Computed values

r2SCAN predicts that YbPt<sub>2</sub>Si<sub>2</sub> (I4/mmm, no. 139) has a DOS at the Fermi level of 0.79 per eV per atom.
r2SCAN gives Ba<sub>2</sub>Sc<sub>2</sub>O<sub>5</sub> (Pnma, no. 62) a calculated energy gap of 3.17 eV.
r2SCAN predicts that Sc<sub>2</sub>TiAlN (P4/mmm, no. 123) has an abs(C<sub>Q</sub>) for Ti of 61.4 MHz, a highest-frequency Ti NQR line of 13.2 MHz, an electric field gradient V<sub>zz</sub> at Al of -0.54 ×10²¹ V/m², an Al quadrupolar asymmetry parameter η<sub>Q</sub> of 0.00, an abs(C<sub>Q</sub>) for Al of 1.91 MHz and a highest-frequency Al NQR line of 0.574 MHz.
r2SCAN gives Y<sub>2</sub>Ni<sub>9</sub>In (Cmmm, no. 65) a saturation magnetization of 0.13 T and a spin polarization ratio at the Fermi level of -45 %.